Computed values

Within PBEsol, MgPb2 in Pnma, #62 is found to have a density of electronic states g(E) within roughly 0.4 eV on either side of the Fermi level of 0.465 states/eV per atom. Sc5GeSeS4 in C2/m (+1.2% biaxial strain in the (010) plane) was studied in r²SCAN, where its density of electronic states g(E) within roughly 0.4 eV on either side of the Fermi level equals 0.227 states/eV per atom, its strain energy equals 3.357 meV per atom and its avg. in-plane stress (+ = tension) equals 2.130 GPa. Ga2Al3O8 in C2/m, #12 (-1% [100] uniaxial strain) was studied in r²SCAN, where its cell parameter a equals 9.649 angstrom, its b-axis lattice constant equals 5.729 angstrom, its lattice parameter c equals 4.897 angstrom, its density ρ equals 4.585 g/cc, its mean NN distance equals 1.857 angstrom and its distance from aluminum to the closest atom in its first coordination shell equals 1.869 angstrom. Within PET-OMat-S (machine-learned potential), Ag2CdSnSe2Te2 in Ama2, #40 is found to have a S-wave velocity of the polycrystalline material of 1.184 km s⁻¹ and an elastic-constant Debye temperature TD of 125.4 K. Mo2NbPtSe8 in P2/m, #10 (external pressure of 2 GPa) was studied in HSE06, where its density of electronic states g(E) within roughly 0.4 eV on either side of the Fermi level equals 0.394 states/eV per atom. LuScCu2O2Se2 in P4mm, #99 was studied in PBEsol, where its extinction coefficient k at 193 nm equals 2.173. borane trimethylamine complex in R3m, #160 (external pressure of 3 GPa) was studied in evGW@r2SCAN, where its calculated E_gap equals 10.77 eV. Within PBEsol+DMFT, Mn6NiBi2 in P-62m (-3% biaxial strain in the (10-10) plane, other dimensions held) is found to have a largest persistent d-electron local moment in the paramagnet of 3.646 μB and a largest instantaneous d-shell magnetic moment of 3.762 μB. Within r2SCAN+D3(BJ), antimony selenide iodide in Pnma, #62 is found to have a maximum distance from Se to its first-shell neighbors of 2.806 angstrom. Within HLE17, 4Hc-tantalum(IV) selenide ((0001) in-plane biaxial strain of -0.5%) is found to have a density of electronic states g(E) within roughly 0.4 eV on either side of the Fermi level of 0.703 states/eV per atom. Within PBEsol, lead(II) zirconate in R-3, #148 is found to have a G_Hill of 24.13 GPa, a modulus of elasticity (Hill average) of 60.85 GPa, an elastic tensor component C11 of 170.4 GPa, an elastic tensor component C12 of 78.43 GPa and an elastic tensor component C13 of 28.88 GPa. TbPtAs in F-43m, #216 was studied in PBEsol, where its magnetic moment equals 2.00 μB per atom.